{"formula": "H-covered Si(001)-2×1", "case": "band of the bend of GeH bonded to three Si (2 modes per cell) at the reacting site after the step H* + H* → H2(g) (with one atom from each of two neighbouring top atoms that aren't dimerised (SiH-H and GeH-H); each site atom also has an outer H), 2.4 nm² cell", "xc": "r2SCAN+rVV10", "remark": "the product may have lower forms", "harmonic wavenumber of the band's lowest mode [cm-1]": 561, "harmonic wavenumber of the band's highest mode [cm-1]": 570}
{"formula": "Si-terminated CoSi2(111) surface with one Si atom at 4.5 Å depth replaced by Nb", "xc": "rev-vdW-DF2", "height of Nb above the clean surface's top atoms [Å]": -4.44, "displacement of Nb from the lattice site [Å]": 0.10, "distance from Nb to the nearest Co [Å]": 2.38, "distance from Nb to the nearest Si [Å]": 2.73, "Bader charge of Nb [e]": 1.12, "largest displacement of a host atom [Å]": 0.25}
{"formula": "β-Si3N4", "sg": "P63/m", "case": "Cd on Si's site", "xc": "DD-RSH-CAM", "remark": "this charge state isn't settled", "distance from the Cd atom to its nearest neighbour, N (charge -4) [Å]": 2.06, "displacement of the Cd atom from the lattice site (charge -4) [Å]": 0.12}
{"formula": "bare θ-TaN(0001), ending in Ta", "case": "surface N atom (bonded to 6 Ta; 1.5 Å below the surface's top heavy atom; one of 12 alike)", "xc": "r2SCAN on r2SCAN+rVV10 geometries", "Bader charge of N (ground state) [e]": -1.59, "Bader charge of N (with the core hole, counting its charge) [e]": -1.35}
{"formula": "HfO2", "sg": "Pca2_1", "case": "Hf vacancy, charge -3, spin 1/2, about C1 symmetry, nucleus: Hf with 7 O at 2.03 to 2.26 Å, 3.2 Å from the atom with the most spin", "xc": "HSE", "remark": "this charge is never the stable one; the electron may be partly the host's own; the isotropic part lacks core polarization", "isotropic ¹⁷⁷Hf hyperfine coupling a [MHz]": -2.98, "axial ¹⁷⁷Hf hyperfine coupling b (A∥ = a + 2b) [MHz]": -0.13}
{"formula": "(0001)-cut slab of B4 (wurtzite, P63mc) GaN with 3 cationic layers and vacuum on both sides", "case": "bare, faces named by its polarization as cut", "xc": "r2SCAN+rVV10", "remark": "not checked against measurements; the film left that phase as it relaxed, and what it became depends on the search", "mean bond length in cation layer 1 (counted from the polarization's positive face) [Å]": 1.841, "mean bond length in cation layer 2 (counted from the polarization's positive face) [Å]": 1.840, "mean bond length in cation layer 3 (counted from the polarization's positive face) [Å]": 1.841}
{"formula": "antipolar Pbca Hf0.5Zr0.5O2 co-doped with 6.25% Gd and 3.12% Ce on the cation sublattice and charge-compensated by 1.56% vacancies on the O sublattice", "case": "fully relaxed, single Zr15Hf14Gd2CeO63 SQS", "xc": "DFT-LDA", "remark": "not checked against measurements", "shortest edge of the pseudocubic cell [Å]": 5.007, "middle edge of the pseudocubic cell [Å]": 5.061, "longest edge of the pseudocubic cell [Å]": 5.210}
{"formula": "vapor-phase conversion of MoCl5 and AlH3 into MoHCl4 and AlH2Cl by exchange of ligands", "xc": "PBE0-D3(BJ)//ωB97X-D3(BJ)", "remark": "not checked against measurements", "reaction enthalpy at 298 K [kJ/mol]": -105.3}